[rev-vdW-DF2//r2SCAN+rVV10] bare Ge(100), with buckled dimers (p(2×2)), reaction SiH2Cl2 → SiH2Cl* + Cl* (dissociative adsorption), 1.28 nm² cell (remark: not checked against measurements): adsorption energy before reaction (negative if bound) = -0.40 eV, reaction energy (from the separated reactants to the product) = -1.14 eV, reaction energy (from the separated reactants to the product, at the best site found) = -1.27 eV
[HSE06-D3(BJ)//r2SCAN+rVV10 with a ωB97M-V cluster correction] α-cristobalite SiO2(101) with 4.9 single silanols per nm², reaction O-AlMe2* + H2O2 → O-AlMe(OMe)* + H2O (oxidant's insertion; following O-H* + AlMe3 → O-AlMe2* + CH4; the grafted Al is bonded to one O and one OH of the surface), 1.63 nm² cell (remark: not checked against measurements): adsorption energy before reaction (negative if bound) = -0.77 eV, reaction energy (from the separated reactants to the separated products) = -4.30 eV, reaction energy (from the separated reactants to the adsorbed products, before desorption) = -4.89 eV, desorption energy of the gaseous product = 0.59 eV
[rev-vdW-DF2//r2SCAN+rVV10] F-covered amorphous Al2O3 (7.2 F atoms/nm²), ligand transfer F* + AlCl2(CH3) → Cl* + AlFCl(CH3), which hands Cl to a top Al atom (originally bonded to 2 O and 2 F), A = 1.11 nm² per surface cell (remark: not checked against measurements; one patch of a glass that a learned potential made; the surface is metastable, as it has a lower form): adsorption energy before reaction (negative if bound) = -1.66 eV, reaction energy (from the separated reactants to the separated products) = -0.02 eV, reaction energy (from the separated reactants to the adsorbed products, before desorption) = -1.25 eV, desorption energy of the gaseous product = 1.24 eV
[r2SCAN+rVV10] AlN(10-10) with every surface Al capped by one NH2 and every surface N by one H, reaction NH2* + H2O2 → OOH* + NH3 (surface group's replacement), lateral cell size 0.93 nm² (remark: not checked against measurements): adsorption energy before reaction (negative if bound) = -0.86 eV, reaction energy (from the separated reactants to the separated products, at the best site found) = -0.99 eV
[r2SCAN+rVV10] m-HfO2(-111) surface, adsorbate-free, reaction MgCp2 → Mg(C5H5)* + C5H5* (dissociative adsorption), lateral cell size 1.31 nm² (remark: not checked against measurements): adsorption energy before reaction (negative if bound) = -1.08 eV, reaction energy (from the separated reactants to the product) = -2.07 eV, reaction energy (from the separated reactants to the product, at the best site found) = -2.30 eV
[HSE06-D3(BJ)//r2SCAN+rVV10] 4H-SiC(000-1) with all other sites capped by H, reaction PH3(g) → PH2* + H* (dissociative adsorption) at two neighbouring top atoms (bare C and bare C), lateral cell area of 0.98 nm² (remark: not checked against measurements): adsorption energy before reaction (negative if bound) = -1.92 eV, reaction energy (from the separated reactants to the product) = -4.27 eV
[HSE06-D3(BJ)//r2SCAN+rVV10] Si(100)-(2×1), with one H on each dimer atom, reaction Si-H* + SiH2(NEt2)2 → Si-NEt2* + SiH3(NEt2) (ligand's swap with surface hydrogen), 1.18 nm² cell (remark: not checked against measurements): adsorption energy before reaction (negative if bound) = -0.77 eV, reaction energy (from the separated reactants to the separated products) = 0.03 eV, reaction energy (from the separated reactants to the adsorbed products, before desorption) = -0.55 eV, desorption energy of the gaseous product = 0.58 eV
[r2SCAN+rVV10] β-Si3N4(0001) with 6.0 F and 6.0 NH per nm², ligand transfer F* + GeCl4 → Cl* + GeFCl3, which hands Cl to a top Si atom (originally bonded to 3 N and 1 F), 1.50 nm² cell (remark: not checked against measurements): adsorption energy before reaction (negative if bound) = -0.41 eV, reaction energy (from the separated reactants to the separated products) = 0.73 eV, reaction energy (from the separated reactants to the adsorbed products, before desorption) = 0.23 eV, desorption energy of the gaseous product = 0.50 eV